When the (100) surface of Ti₃SnC in P4/mbm (5.9 Å film) is calculated with r2SCAN meta-GGA, the work function is 2.81 eV. When a neutral Hf vacancy defect (next to 2 B and 3 N) in Hf₄BN₂ in Cmcm (42-atom cell) is calculated with GGA-PBEsol, the density of states within about 0.4 eV of the Fermi energy is 0.424 states/eV per atom. We ran HSE06 hybrid DFT on the (112̄0) surface of LiNbO3-type magnesium metastannate (5.3 Å film) and found that its theoretical lowest direct bandgap is 3.014 eV. We ran GGA-PBEsol on Ba2Pt3AgSn4 in P-4m2 and found that its density of states within about 0.4 eV of the Fermi energy is 0.487 states/eV per atom. We ran GGA-PBEsol on the (010) surface of HfTiMo2N4 in C2/m (5.8 Å film) and found that its work function is 3.20 eV. We ran r2SCAN+rVV10 on a neutral S vacancy defect (next to 3 Mn) in Mn₂SnS₆ in C2/m (27-atom cell) and found that its cell spin magnetic moment is 20 μ_B and its highest spin moment of any atom is 3.619 μ_B. When HfWSi in Pnma is calculated with r2SCAN meta-GGA, the cell parameter a is 6.912 Å, the unit-cell parameter b is 3.498 Å and the c-axis length is 8.158 Å. We ran mBEEF on an isolated sheet of MoVTe₄ in Cm (1 layer) (remark: doubtful: it includes the strain energy of another functional's geometry) and found that its enthalpy of formation is -0.31 eV per atom. We ran HSE06 hybrid DFT on the (010) surface of FeCr₂Se₄ in C2/m (7.2 Å film) and found that its highest spin moment of any atom is 3.536 μ_B. When V₄MoSn in Amm2 is calculated with GGA-PBEsol, the density of states within about 0.4 eV of the Fermi energy is 0.937 states/eV per atom and the Mo₅Sn–V₅Sn mixing energy (Cmmm endmembers as reference) is -55.48 meV per atom. We ran HSE06 hybrid DFT on a film, in (110) orientation, of Fe₃PtNi₂ (about 7 Å thick (on the ordered crystal's own axes), with W for the outermost Fe) and found that its density of states within about 0.2 eV of the Fermi energy is 0.348 states/eV per atom, its spin polarization ratio near the Fermi energy is 1.66 % and its highest spin moment of any atom is 3.163 μ_B. When the (110) surface of MnCu2Ga in Fm-3m (8.3 Å film) is calculated with SevenNet-0 (machine-learned potential), the surface formation energy is 1.08 J/m2. We ran r2SCAN+SOC on a neutral Pd antisite on the Pt site in HfPtPdCu in I4̄m2 (32-atom cell) and found that its density of states within about 0.4 eV of the Fermi energy is 0.345 states/eV per atom. We ran HSE06 hybrid DFT on a neutral Cs vacancy defect (site 2 of 2) in Cs₂GeSe₄ in P1̄ (28-atom cell, from the pure elements) (remark: doubtful: it includes the strain energy of another functional's geometry) and found that its defect formation enthalpy ΔHf is 3.94 eV. We ran HSE03 on an Au dopant on a Ta site in Ta₂VO₆ in P4₂/mnm (1 in 8) (remark: not the ground state; doubtful: the cell isn't fully relaxed) and found that its theoretical maximum bandgap in the neighbourhood of the Fermi energy is 1.170 eV, its theoretical energy of the lowest unoccupied state relative to the highest occupied state is 1.170 eV, its cell spin magnetic moment is 8 μ_B and its highest spin moment of any atom is 1.658 μ_B. When the (0001) surface of W₃Mo₂ in R3̄m (9.1 Å film) is calculated with r2SCAN meta-GGA, the surface formation energy is 3.71 J/m2.